Calculated properties

r2SCAN+U predicts that Cs₂Co₂O₅ in P-43m, cubic has a volume per atom of 22 Å³/atom.
r2SCAN+rVV10 gives LiCuIn₂Se₄ in I-4, tetragonal a volume per atom of 25 Å³/atom.
r2SCAN+U gives FeTiI₄ in P-3m1, trigonal a volume per atom of 36 Å³/atom.
r2SCAN predicts that Ag2CuF4 in C2/m has a volume per atom of 13 Å³/atom.
r2SCAN gives RbCd₃InO₅ in P2/m, monoclinic a volume per atom of 14 Å³/atom.
r2SCAN+rVV10 predicts that K₂Ti₆O₁₃ in C2/m, monoclinic has a volume per atom of 14 Å³/atom.
r2SCAN gives MnPd₂Zn in I4/mmm, tetragonal a volume per atom of 14 Å³/atom.
r2SCAN+rVV10 gives Cs2ZnSnS4 in C2 a volume per atom of 32 Å³/atom.